First-principles data

Si dangling bond back-bonded to three C atoms near the Al₂O₃/4H-SiC(0001) interface, 0.8 Å into the 4H-SiC from interface 1, the Si face, (0001), of 4H-SiC against Al2O3, total charge 0, reaction: Si• + NH3 → Si-NH2 + H
functional: HISS
remark: one path at one site in one model; an end point may not be fully relaxed; the path dips below its start; not checked against measurements
energy of the initial state relative to the neutral dangling bond alone and NH3 in the gas: 0.20 eV

a Ga dangling bond (backed by three N) near the interface of SiO2 on the polar faces of Al0.25Ga0.75N, 0.6 Å into the Al0.25Ga0.75N from interface 1, the metal face, (0001), of Al0.25Ga0.75N against SiO2, total charge 0, reaction: among the atoms of Ga• + NH3, a step that breaks N-H and forms Ga-H
functional: HISS
remark: one path at one site in one model; not checked against measurements
energy of the initial state relative to the neutral dangling bond alone and NH3 in the gas: -1.25 eV
energy of the final state relative to the neutral dangling bond alone and NH3 in the gas: 0.11 eV

threefold-coordinated C atom (Si_3≡C•) near the interface of SiO₂ on polar 4H-SiC faces, 0.8 Å into the 4H-SiC from interface 2, the C face, (000-1), of 4H-SiC against SiO2, total charge 0, reaction: C• + NH3 → C-NH2 + H
functional: HSE06
remark: one path at one site in one model; not checked against measurements
energy of the initial state relative to the neutral dangling bond alone and NH3 in the gas: 1.09 eV
energy of the transition state relative to the neutral dangling bond alone and NH3 in the gas: 2.97 eV
energy of the final state relative to the neutral dangling bond alone and NH3 in the gas: 2.15 eV